When a Ga atom (bonded to 4 O at 1.82 to 1.90 Å) in amorphous InGaZnO4 (cooled at 3 K/ps) (defect-free, quenched sample 2) is calculated with HSE06 on r2SCAN geometries (remark: such values missed their lab check; a learned potential made the glass; the sign means little, as η is near 1), the quadrupole coupling C_Q of ⁷¹Ga is -18.0 MHz.